With BEEF-vdW on rev-vdW-DF2 geometries, we obtain for an ordered monolayer of the carboxylic acid C7H5F9O2 (R-COOH → RCOO* + ½ H2, R = 1H,1H,2H,2H-perfluorohexyl) on Al(111) (clean surface) (packing density 2.42 molecules/nm², 1 per supercell) (remark: not checked against measurements) a bare-substrate work function of 4.27 eV.